Nb9Ta2 (C2/m, monoclinic), uniaxial [001] strain of +4.5%, laterally clamped by r2SCAN → DOS near EF (about ±0.4 eV) 1.428 states/eV per atom, strain energy Es 22.80 meV per atom, uniaxial stress (tension positive) 8.790 GPa
Na2BaGeSSe3 (Cm, monoclinic), ε_biax = -1% in the (001) plane by HSE06 → first-shell Se bond distance (max.) 2.362 angstrom, lattice strain perpendicular to the (001) planes 1.310 %
Ge3P4 (P-43m, cubic) by PET-OMat-S (machine-learned potential) → average volume per atom 20.8 Å3/atom
CH3Cl (Cmc21, orthorhombic), 3 GPa by rVV10 → theoretical Eg 5.36 eV
InHg2CuS4 (Pmn21, orthorhombic) by MACE-MPA-0+D3(BJ) (machine-learned potential) → lowest ω_opt(Γ) (< 0 if imaginary) 22.86 1/cm
NiPt6Co2Fe3 (Amm2, orthorhombic) by r2SCAN → DOS near EF (about ±0.4 eV) 0.688 states/eV per atom, spin polarization near EF -54.65 %, maximum local spin moment 3.289 μ_B
AgAu4 (I4/m, tetragonal) by r2SCAN → length of lattice vector a 6.528 angstrom, c-axis lattice parameter 4.108 angstrom, D_calc 16.99 g/cc, mean nearest-neighbour (NN) spacing 2.908 angstrom
Rb3NaAu2Sb2 (Pm), on the lattice of K3NaAu2Sb2 by SevenNet-0 (machine-learned potential) → compression modulus 23 GPa
Ba2CaRuSe6 (I4/m) by r2SCAN → D_calc 5.340 g/cc, mean nearest-neighbour (NN) spacing 2.737 angstrom, length of lattice vector a 6.768 angstrom, c-axis lattice parameter 12.08 angstrom, average first-shell bond length around the Se site 2.587 angstrom
V2O5 (I4/mmm) by PBEsol → theoretical Eg 0.23 eV; vs experiment: V2O5 (orthorhombic, Pmmn): optical gap 2.2 eV (single crystal, optical absorption edge)
Nb4Co3Ni3Ga2 (Pm) by HSE06 → theoretical Eg 0.00 eV
ordered Hf0.75Zr0.25S2 (P2/m, monoclinic) by LDA → theoretical Eg 0.84 eV